When orthorhombic Pt3MnO6 [Cmmm] is calculated with r²SCAN+U, the vibrational free energy at 50 K is 72 meV per atom, the vibrational free energy at 100 K is 70 meV per atom, the vibrational free energy at 200 K is 62 meV per atom, the vibrational free energy at 298 K is 46 meV per atom, the vibrational free energy at 600 K is -36 meV per atom and the vibrational free energy at 1000 K is -200 meV per atom.

We ran r2SCAN on 2H-AlN (at 300 kelvin) and found that its frequency at 50% cumulative lattice thermal conductivity is 184 cm⁻¹ and its frequency at 90% cumulative lattice thermal conductivity is 371 cm⁻¹.